Calculations on GdSnAl3 (space group I4mm, #107) with HSE06 yield a lowest optical-branch frequency at the BZ center (negative for an imaginary mode) of 69.51 cm⁻¹.